Calculations on CaTiN₂ (space group Pmmn) with PBEsol+SOC yield a calculated minimum direct energy gap of 0.600 eV.
Measurements on SbF3 (orthorhombic, Ama2) find a density of 4.379 g/cm³ (294 K). With r2SCAN, we obtain for SbF₃ (antimony trifluoride) (space group Cmcm) a ρ of 5.017 g/cm3, an average distance from each atom to its closest neighbor of 2.083 angstrom and a lattice parameter a of 3.592 angstrom.
With PBEsol, we obtain for AlNbO₄ (aluminum niobate) (space group Pnc2) (+2.4% axial strain along [100] at fixed cross-section) (remark: without LO-TO splitting) an ω_max(Γ) of 843 cm^-1.
With LDA, we obtain for Cd₅PbSSe₅ (space group R3) a calculated minimum direct energy gap of 0.962 eV.
Calculations on V₂Mo (space group I4/mmm) with optB88-vdW yield an average DOS within approximately ±0.2 eV of the Fermi level of 1.179 states/eV per atom and a mean Fermi velocity ⟨v_F⟩ of 4.037 10⁵ m/s.
With PET-OMAD-S (machine-learned potential), we obtain for CuScSn (space group P63mc) a lowest zone-centre optic mode frequency (negative when imaginary) of 99.27 cm^-1.
With HSE06, we obtain for ScZrCoZn (space group P4mm) a polycrystalline shear wave velocity of 3.256 km s⁻¹ and a Debye characteristic temperature from elastic data of 411.0 K.
With HSE06, we obtain for Li₃ScAs₂ (space group P3̄m1) a VRH shear modulus G of 51.00 GPa, a Young's modulus E in the Hill approximation of 120.2 GPa, an elastic modulus C11 of 138.2 GPa, an elastic modulus C12 of 32.67 GPa, an elastic modulus C13 of 24.01 GPa and an elastic modulus C33 of 123.7 GPa.
Experimentally, BeTe (zinc blende, F-43m) has a band gap of 2.8 eV (300 K, indirect, optical reflection). With TASK, we obtain for BeTe (beryllium telluride) (space group P3̄m1) a calculated E_gap of 2.94 eV.
Calculations on Zr₂S (space group P6₃/mmc) (-0.75% uniaxial strain parallel to [0001]) with r2SCAN yield a lattice parameter a of 3.454 angstrom, a c lattice constant of 11.83 angstrom, a ρ of 5.827 g/cm3, an average distance from each atom to its closest neighbor of 2.647 angstrom, a minimum first-shell coordination distance d_min of Zr of 2.647 angstrom and a largest Zr–ligand distance in the first coordination shell of 2.647 angstrom.
Calculations on SrCa2As2 (space group P-3m1) (-1.2% biaxial strain in the (0001) plane) with HSE06 yield a calculated minimum direct energy gap of 2.546 eV.
Calculations on Ti₂S (space group P6₃/mmc) with r2SCAN yield an elastic modulus C33 of 292.3 GPa, an elastic modulus C44 of 98.15 GPa, a polycrystalline Poisson's ratio ν (Hill average) of 0.273, a longitudinal wave speed c_L in a polycrystal of 7.208 km s⁻¹, a polycrystalline shear wave velocity of 4.030 km s⁻¹ and a Debye characteristic temperature from elastic data of 529.2 K.
With vdW-DF-cx, we obtain for NaCuS (space group P6₃/mmc) (remark: without LO-TO splitting) an ω_max(Γ) of 286 cm^-1.
Calculations on CrB-type titanium monoboride with r²SCAN-L yield an average DOS within approximately ±0.2 eV of the Fermi level of 0.506 states/eV per atom and a mean Fermi velocity ⟨v_F⟩ of 3.880 10⁵ m/s.
Calculations on Cu₂Au₇ (space group P3̄1m) with LDA yield an average volume per atom of 15.8 Å³/atom.
With r2SCAN, we obtain for TiNb₂Pt (space group Ama2) an electron-phonon resistivity at 300 K of 44.2 μΩ·cm.
Calculations on Mg₃Pt₂Au (space group P4/mmm) ((110) biaxial strain, ε = -0.75%) with PET-OMAD-S (machine-learned potential) yield a strain-induced change in total energy of 1.019 meV/atom and a ⟨σ_∥⟩ (tension positive) of -1.379 GPa.
Calculations on Co3IrSb4Te4 (space group R3) with r2SCAN yield a formation energy of -0.22 eV per atom.
Calculations on Ni₂AuCd (space group P4/mmm) (+1% uniaxial strain parallel to [100]) with PET-MAD-S 1.6 (machine-learned potential) (remark: without LO-TO splitting) yield an ω_max(Γ) of 223 cm^-1.
Calculations on WNbMoAl (space group P4mm) (on the lattice of TiNbMoAl) with WC yield an average DOS within approximately ±0.2 eV of the Fermi level of 0.970 states/eV per atom and a mean Fermi velocity ⟨v_F⟩ of 2.752 10⁵ m/s.
With LDA, we obtain for SnSi₄Ge₂C (space group Pm) ((001)-plane biaxial strain: +2%, cell clamped out of plane) a calculated E_gap of 0.00 eV.
With PBEsol, we obtain for Mn₂FeRu (space group Pmm2) (pressure: 4 GPa) a lowest zone-centre optic mode frequency (negative when imaginary) of 156.8 cm^-1.
Calculations on Hg₃SeTe₂ (space group I4̄m2) (-2.25% uniaxial strain parallel to [100]) with PBEsol yield a strain-induced change in total energy of 2.031 meV/atom and a uniaxial stress σ (positive in tension) of -0.909 GPa.
Calculations on Na₂LiAg₃C₆ (space group R32) with LDA yield a formation energy of 0.67 eV per atom.